{"formula": "CaPd₃Bi intermetallic", "sg": "Imma, #74", "xc": "HSEsol", "density of states within about 0.4 eV of the Fermi level [states/eV per atom]": 0.306}
{"formula": "barium lanthanum copper sulfide (BaLaCuS₃)", "sg": "P2₁/m, #11", "case": "(010)-oriented surface, 6.1 Å thick film", "xc": "GGA-PBEsol", "surface energy [J/m2]": 0.8}
{"formula": "La2PtPdP2", "sg": "P-6m2", "case": "neutral Ar interstitial, 24-atom cell, from the pure elements", "xc": "GGA-PBEsol", "defect formation energy [eV]": 5.3}
{"formula": "silver tetracyanoborate", "sg": "P4̄3m, #215", "case": "Ga on the B site, 1 out of 4", "xc": "r²SCAN", "substitution energy [eV]": 1.1}